First-principles data

Task: estimate the HSE06 on r2SCAN geometries result for an O atom (bonded to 1 In, 1 Ga and 2 Zn; 3.80 Å from the defect) at interstitial H (charge -1; as a hydroxyl; nearest metals Zn at 2.4 Å, Ga at 2.5 Å, Ga at 2.7 Å, Zn at 2.9 Å and Zn at 2.9 Å) in glassy InGaZnO4 (remark: such values missed their lab check; a learned potential made the glass; it may ionize in a larger cell; metals trap two of the electrons, and in HSE06 such forms are almost never as stable as charge +1).
Answer: C_Q (e²qQ/h) of ¹⁷O -3.68 MHz